RPBE on rescaled rev-vdW-DF2 geometries run on substitutional Ru at the Ni site 4.0 Å below the Ni/Si-terminated NiSi(111) surface, axes b < a < c (remark: the same calculation in rev-vdW-DF2 missed its lab check on pure metals) finished: incorporation energy of Ru in place of Ni with respect to crystalline Ru and ferromagnetic crystalline Ni = 0.00 eV
RPBE on rescaled rev-vdW-DF2 geometries run on C-doped Rh(100) (one substitutional dopant, site 3.7 Å below the surface), C relaxes off the site (remark: the same calculation in rev-vdW-DF2 missed its lab check on pure metals) finished: substitutional defect formation energy (μ_C from gaseous CH₄ minus 2 H₂, μ_Rh from bulk solid Rh) = 3.63 eV
rev-vdW-DF2 run on Ru-doped Mo(111) (one substitutional dopant, site 2.5 Å below the surface) (remark: this method missed its lab check on pure metals) finished: formation energy of substitutional Ru on the Mo site (referenced to the elemental solids) = 0.55 eV, energy change on moving the impurity to this site from an equivalent site 5.2 Å below the surface = -0.01 eV
rev-vdW-DF2 run on single B_Si defect 4.1 Å beneath the Si-terminated NbSi₂(101̄2) surface (remark: this method missed its lab check on pure metals) finished: substitution energy E_sub with BH₃ gas minus 3/2 H₂ as the B reservoir and solid Si as the Si reservoir = 0.59 eV
BEEF-vdW on rescaled rev-vdW-DF2 geometries run on single Ga_Al defect 4.0 Å beneath the Al-terminated Al₃Ti(110) surface (remark: the same calculation in rev-vdW-DF2 missed its lab check on pure metals) finished: substitution energy E_sub with GaH₃ gas minus 3/2 H₂ as the Ga reservoir and solid Al as the Al reservoir = -1.35 eV
r2SCAN+rVV10 on rescaled rev-vdW-DF2 geometries run on single N_Si defect 1.4 Å beneath the Si-terminated NiSi₂(111) surface, N relaxes off the site (remark: the same calculation in rev-vdW-DF2 missed its lab check on pure metals; metastable, as a structure with a displaced host atom lies lower) finished: substitution energy E_sub with NH₃ gas minus 3/2 H₂ as the N reservoir and solid Si as the Si reservoir = 3.41 eV, energy change on moving the impurity to this site from an equivalent site 4.6 Å below the surface = 0.09 eV
BEEF-vdW on rescaled rev-vdW-DF2 geometries run on O in place of one Cu atom 4.1 Å below the Cu(111) surface, O relaxes off the site (remark: the same calculation in rev-vdW-DF2 missed its lab check on pure metals) finished: ΔE for host + H₂O(g) → host with O replacing one Cu + H₂(g) + Cu(s) = 2.54 eV
rev-vdW-DF2 run on Al in place of one N atom in the top plane of the N-terminated ε-TaN(10-11) surface, Al relaxes off the site (remark: this method missed its lab check on pure metals; metastable, as the impurity lies lower away from the site) finished: substitution energy (Al taken from solid Al, N returned to gaseous NH3 minus 3/2 H2) = 2.03 eV, energy change on moving the impurity to this site from an equivalent site 4.8 Å below the surface = -6.09 eV
rev-vdW-DF2 run on Al in place of one Ir atom 0.3 Å below the Al/Ir-terminated IrAl(110) surface (remark: this method missed its lab check on pure metals) finished: formation energy of substitutional Al on the Ir site (referenced to the elemental solids) = 0.16 eV, energy change on moving the impurity to this site from an equivalent site 4.4 Å below the surface = -1.69 eV
rev-vdW-DF2 run on one Si atom filling a single Sc vacancy 4.9 Å beneath the Al/Sc-terminated (111) facet of Al₃Sc (remark: this method missed its lab check on pure metals) finished: formation energy of substitutional Si on the Sc site (referenced to the elemental solids) = 3.10 eV
r2SCAN+rVV10 on rescaled rev-vdW-DF2 geometries run on substitutional F at the Al site 4.2 Å below the Al/Ni-terminated NiAl(110) surface, F relaxes off the site (remark: the same calculation in rev-vdW-DF2 missed its lab check on pure metals) finished: incorporation energy of F in place of Al (F supplied by gaseous HF minus ½ H₂, displaced atom going to crystalline Al) = 3.75 eV
BEEF-vdW on rescaled rev-vdW-DF2 geometries run on substitutional Rh on one Si site 4.4 Å below the Si-terminated C54-TiSi₂(111) surface, axes a < b < c (remark: the same calculation in rev-vdW-DF2 missed its lab check on pure metals; the clean surface is partly reconstructed) finished: formation energy of substitutional Rh on the Si site (referenced to the elemental solids) = 0.53 eV